DFT results

| Crystal | Symmetry | Functional | Result |
|---|---|---|---|
| Bi2PtKCs | Pmma, No. 51 | r²SCAN+rVV10 | Cs 5p electron count per atom (filled states) 6.0; centroid of the occupied Cs 5p PDOS (E_VBM = 0) -9.92 eV; K 3p electron count per atom (filled states) 6.0; centroid of the occupied K 3p PDOS (E_VBM = 0) -14.86 eV; Pt 5d electron count per atom (filled states) 9.2; centroid of the occupied Pt 5d PDOS (E_VBM = 0) -2.35 eV |
| ordered Zr0.5Ti0.5Mn2 | R3m, No. 160 | r²SCAN | d ln μ/d ln V of the magnetic moment μ 1.63; bulk modulus under hydrostatic loading 74.6 GPa |
| Pd4EuK | F-43m, No. 216 | r²SCAN | μ_0M 0.67 T; Fermi-level spin polarization 67 % |
| InPt8Pd2 | C2/m, No. 12 | r²SCAN | In 5p electron count per atom (filled states) 2.2; centre of gravity of the occupied In 5p states with respect to the Fermi energy -4.85 eV |
| SnCuAc2O6 | C2/m, No. 12 | r²SCAN | effective mass of electrons along the crystallographic b axis 4.7 m_e; electron effective mass along c 6.0 m_e |
| C7H5Cl5OTi | P-1 | HSE | calculated band gap E_g 3.07 eV |
| ordered Mg0.25Hg0.75Te | I-42m, No. 121 | r²SCAN+rVV10 | dE_g/dP 72.4 meV/GPa; calculated dE_g/d ln V -3.03 eV; calculated a_V (lowest direct gap) -3.03 eV; bulk modulus under hydrostatic loading 41.9 GPa |
| Ti2Y2KO5S2 | P4/mmm, No. 123 | HSE | calculated minimum vertical gap between the valence and conduction bands 0.73 eV |
| MoWVTa | F-43m, No. 216 | r²SCAN | mean net atomic charge of Ta from Bader analysis 0.36 e; mean net atomic charge of V from Bader analysis 0.66 e; mean net atomic charge of W from Bader analysis -0.74 e; mean net atomic charge of Mo from Bader analysis -0.27 e |
| VSnLi2Br6 | R3, No. 146 | r²SCAN+U+rVV10 | electron effective mass for density of states calculations 4.0 m_e; conduction-band effective DOS at room temperature 2e+20 per cm³; energy distance to the next-lowest conduction band with the same spin orientation 0.10 eV; hole effective mass m_p* 7.7 m_e; DOS effective mass m*_DOS (holes) 12 m_e; hole effective density of states (Nv) at room temperature 1e+21 per cm³ |
| TaSnSe2 | P6_3/mmc, No. 194 | r²SCAN | DOS at E_F with SOC 0.32 per eV per atom |
| PbCN2 (lead cyanamide) | Pnma, No. 62 | r²SCAN+rVV10 shifted to the HSE06 gap | refractive index extrapolated to infinite wavelength 2.38; electronic part of the relative permittivity (ε_el) 5.68; optical constant n at 589 nm 2.53; optical birefringence (λ → ∞) 0.648; optical anisotropy Δn (589 nm) 0.777; absorption threshold for vertical transitions at α = 1 μm⁻¹ 2.97 eV |
| Ir9Sc2Sr | R-3m, No. 166 | r²SCAN | mean net atomic charge of Sr from Bader analysis 1.36 e; mean net atomic charge of Sc from Bader analysis 1.72 e; mean net atomic charge of Ir from Bader analysis -0.53 e |
| PtFe5 | Cmmm, No. 65 | r²SCAN | V/N 12.6 A^3/atom |
| RuTaB | Pmma, No. 51 | r²SCAN | interband imaginary permittivity ε″ at 3 eV 24; interband imaginary permittivity ε″ at 5 eV 13 |
| CuTa2P | P2_1/m, No. 11 | r²SCAN | optical reflectivity R at 450 nm 49 %; optical reflectivity R at 550 nm 51 %; optical reflectivity R at 633 nm 52 %; optical reflectivity R at 650 nm 53 % |
| C10H2F4O2S | P-1, No. 2 | r²SCAN+rVV10 | electron effective mass m* 1.10 m_e |
| ilmenite silver antimonate | - | r²SCAN | electron effective mass m* 0.26 m_e |
| AgPd8Ba3 | R3m, No. 160 | r²SCAN | main component V_zz of the EFG tensor at Ag -2.95 ×10²¹ V/m²; EFG asymmetry (Ag) 0.00 |
| Cr4NbSc | F-43m, No. 216 | r²SCAN | Sc 3d electron count per atom (filled states) 1.8; centre of gravity of the occupied Sc 3d states with respect to the Fermi energy -1.48 eV; Nb 4d electron count per atom (filled states) 4.3; centre of gravity of the occupied Nb 4d states with respect to the Fermi energy -1.63 eV; Cr 3d electron count per atom (filled states) 5.1; centre of gravity of the occupied Cr 3d states with respect to the Fermi energy -1.78 eV |
| Ti3NbMo | C2/m | r²SCAN | plasma energy 3.57 eV; root-mean-square Fermi velocity 2.68 ×10⁵ m/s; ρ_0 × λ 11.1 ×10⁻¹⁶ Ω m²; smallest principal plasma frequency 2.43 eV; ħω_p (max) 4.62 eV; product of resistivity and electron mean free path along the most favourable axis 6.94 ×10⁻¹⁶ Ω m² |
| Sr3Al2TiO9 | P-3m1 | r²SCAN | interband imaginary permittivity ε″ at 0.5 eV 16; interband imaginary permittivity ε″ at 0.75 eV 3.9; interband imaginary permittivity ε″ at 1 eV 1.1; interband imaginary permittivity ε″ at 1.25 eV 0.33; interband imaginary permittivity ε″ at 1.5 eV 0.34; interband imaginary permittivity ε″ at 2 eV 0.71 |
| InEu2 | Pnma, No. 62 | r²SCAN | optical reflectivity R at 450 nm 43 %; optical reflectivity R at 550 nm 48 %; optical reflectivity R at 633 nm 50 %; optical reflectivity R at 650 nm 51 % |
| GaInPbF6 | P312, No. 149 | r²SCAN | In 5p electron count per atom (filled states) 0.4; centroid of the occupied In 5p PDOS (E_VBM = 0) -3.97 eV; Ga 4s electron count per atom (filled states) 0.4; centroid of the occupied Ga 4s PDOS (E_VBM = 0) -6.97 eV; Ga 4p electron count per atom (filled states) 0.6; centroid of the occupied Ga 4p PDOS (E_VBM = 0) -5.12 eV |